When the gas-phase dissociative ionization e⁻ + Ti(OMe)4(OH2) → Ti(OMe)3(OH2) + OCH3⁺ (rearranged) + 2 e⁻ is calculated with r2SCAN-D4//ωB97X-D3(BJ) (remark: not checked against measurements), the thermochemical onset at 0 K is 11.50 eV.

We ran r2SCAN+rVV10 on a free-standing (100) film of 10 cation layers cut from tetragonal (P42/nmc) ZrO2 (indexed on a 3.6 × 3.6 × 5.2 Å cell, bare) (remark: this method missed its lab check; it may have no barrier to the lower form; only metastable) and found that its (d_1,2 − d_bulk)/d_bulk for cation planes numbered from the surface (mean over both sides of the slab) is -16.2 %, its (d_2,3 − d_bulk)/d_bulk for cation planes numbered from the surface (mean over both sides of the slab) is 9.4 %, its (d_3,4 − d_bulk)/d_bulk for cation planes numbered from the surface (mean over both sides of the slab) is -2.7 %, its (d_4,5 − d_bulk)/d_bulk for cation planes numbered from the surface (mean over both sides of the slab) is 1.5 % and its (d_5,6 − d_bulk)/d_bulk for cation planes numbered from the surface (mean over both sides of the slab) is -0.7 %.